Simulation summary

BaAlF5 in P212121; GW (G0W0 from r2SCAN); computed least direct gap 12.50 eV; quasiparticle weight at valence top 0.82; quasiparticle weight at conduction bottom 0.89; computed band gap with spin-orbit coupling 12.50 eV; computed least direct gap with spin-orbit coupling 12.50 eV
AgPdAuO₄ in Imma; r²SCAN; elastic constant (C44) 38.3 GPa; elastic constant (C55) 8.5 GPa; elastic constant (C66) 8.1 GPa
Pr₂WC₂ in P4₂/mnm; r²SCAN; unscreened plasma energy of free electrons 2.38 eV; least unscreened plasma energy over polarisations 1.48 eV; sunlight absorbed by an opaque piece 49 %; daylight through a 10 nm film 31 %; mean interband ε2 from 800 to 2500 nm 32
Sc₃PtGa₂AlGe₂ in Amm2; r²SCAN; resistivity times mean free path along worst axis 23.9 ×10⁻¹⁶ Ω m²
Ac₂Zn₆Si₃ in P-62m; r²SCAN; states at the Fermi level 0.096 per eV per atom
Rb₂MoOF₅ in I4mm; r2SCAN+U; nearest neighbours (Mo–O) 1.70 Å; nearest neighbours (Mo–F) 1.97 Å; nearest neighbours (Rb–F) 2.99 Å
AgReO₄ in Pmn2₁; r²SCAN; electron density of states mass 4.9 m_e; effective density of conduction states at 300 K 2.7e+20 per cm³; distance to the next conduction band 0.00 eV; hole mass 3.1 m_e; hole density of states mass 3.1 m_e; effective density of valence states at 300 K 1.4e+20 per cm³
CaCuSn in Pnma; r²SCAN; colour CIELAB (L*) 77; colour CIELAB (a*) -5; colour CIELAB (b*) -2; colour CIELAB (C*) 5
SrSeO₄ in Cmcm; r²SCAN; electrons per atom (filled shells, Se 4p) 1.4; band centre from the valence band top (filled shells, Se 4p) -5.02 eV; electrons per atom (filled shells, O 2p) 4.9; band centre from the valence band top (filled shells, O 2p) -1.90 eV
K₃SmSi₂O₇ in P6₃/mcm; r²SCAN; mean Bader charge (K) 0.86 e; mean Bader charge (Sm) 2.26 e; mean Bader charge (Si) 3.31 e; mean Bader charge (O) -1.63 e
BaRhSnGe2 in I4mm; r²SCAN; energy of formation -0.6 eV/atom
Y₃AmV₄O₁₆ in C222; r²SCAN; magnetisation 0.22 T
MgHfGa6 in P4/mmm; r²SCAN; states at Fermi level with spin-orbit coupling 0.35 per eV per atom
CsNi(CN)₂Cl in I4/mmm; r²SCAN; computed band gap 2.1 eV
Tl₅InCl₆ in C2/m; r2SCAN + spin-orbit coupling; r2SCAN gap with the coupling 2.05 eV
K₃Sr₂AmO₆ in C2/m; HSE; computed least direct gap 2.85 eV